Task: estimate the rev-vdW-DF2 result for the (101) surface plane of tetragonal Ag2RuV [P4/nmm] (8.6 Å slab).
Answer: work function φ 4.61 eV

Q: What does r2SCAN+rVV10 give for Rh-site Au (10-fold site) in hexagonal Ga6Rh4Y [P-6m2] (substitution level 1/12) (remark: doubtful: it includes the strain energy of another functional's geometry)?
A: The substitutional energy is 0.63 eV.